DFT results

Within r2SCAN, WTaGe<sub>2</sub>Si<sub>2</sub> in P4/mmm is found to have a formation energy of -0.17 eV per atom.